- Si substituting for Co at the B20 CoSi(001)/O-terminated α-quartz SiO2(0001) coincidence interface, one antisite atom per 1.54 nm², matched at 8:7 surface cells, rotated by 0°, SiO2 strained by 2.9% and 1.8%: r²SCAN (remark: not checked against measurements; an idealized interface, with no sites tried inside the SiO2; the partner has distorted; r2SCAN probably overstates its magnetism; the host has moments that may be an artifact; the interface was relaxed in a higher electronic state) E_seg at the most stable segregation site, relative to a substitutional site in bulk CoSi (negative if bound) -3.14 eV
- P on Si sites at the coincidence-matched interface of Ta-terminated WC-type TaN(0001) with B20 CoSi(001), substituting on the most open Si site, one solute atom per 1.54 nm², matched at 8:21 surface cells, rotated by 0°, TaN strained by -0.5% and -1.5%: r²SCAN (remark: not checked against measurements; an idealized interface, with no sites tried inside the TaN; r2SCAN probably overstates its magnetism; the host has moments that may be an artifact; the interface was relaxed in a higher electronic state) E_seg relative to a substitutional site in bulk CoSi (negative if bound) -0.30 eV
- Si substituting for Co at the coincidence interface of B20 CoSi(001) with two sheets of graphene, one antisite atom per 0.77 nm², matched at 4:15 surface cells, rotated by 15°, graphene strained by 0.8% and -3%: RPBE+D4 (remark: not checked against measurements; an idealized interface, with no sites tried inside the graphene; the interface was relaxed in a higher electronic state) E_seg at the most stable segregation site, relative to a substitutional site in bulk CoSi (negative if bound) -2.04 eV